Within DFT (PBEsol), Os substituting for W at a ⟨100⟩ edge dislocation in W (Im$\bar{3}$m) (slip vector ⟨100⟩ on (011), line sense along ⟨011⟩, one defect per 8.9 Å of dislocation length) is found to have an Os nearest-neighbour distance at the dislocation core of 2.54 angstrom, a net charge of Os at the dislocation core from Löwdin population analysis of 0.22 e, a distance from the dislocation core center to the most stable site of 1.7 angstrom and an excess Voronoi volume of its most stable site in the clean dislocation core of -5.7 %.